Calculated properties

crystal	symmetry	system	method	remark	result
wurtzite aluminum nitride	-	complex formed by a C substitutional on N and a Be substitutional on Al, charge -1, spin 1/2, about C3v symmetry, nucleus: N with 1 Be at 1.77 Å and 3 Al at 1.88 to 1.89 Å, 3.09 Å from the atom with the most spin, mean of 3 alike	r2SCAN on HSE06 geometries	-	C_Q(¹⁴N) -0.27 MHz; net unpaired spin inside the atomic Voronoi polyhedron 0.034 electrons
clean Ni(111) single-crystal surface	-	ordered monolayer of the amine C4H11N (R-NH2 → RNH2*, R = butyl), 5.5 molecules/nm², 2 per cell	rev-vdW-DF2	not checked against measurements; uncertain by about 0.2 μB	change in slab spin moment due to the molecular overlayer (ferromagnetic state) -0.2 μB per molecule
non-crystalline Ru₇₂Ta₁₈C₁₀	-	quenched from the melt, no thermal motion	PBEsol + Kubo-Greenwood	the same calculation in r2SCAN missed its lab check on glasses; a learned potential made the glass	residual electrical resistivity 125 μΩ·cm
C (carbon)	Fd3̄m	S-vacancy complex, charge -1, spin 1/2, about D3d symmetry, nucleus: S with 6 C at 1.97 Å, part of the defect and with the most spin	HSE06	the isotropic part lacks core polarization	isotropic ³³S hyperfine constant 1132 MHz; anisotropic ³³S hyperfine parameter b (A∥ = a + 2b) -2.60 MHz